Calculated properties

According to PBE, a sheet of GeGaSbTe4 (remark: doubtful) has an electron affinity of 4.98 eV.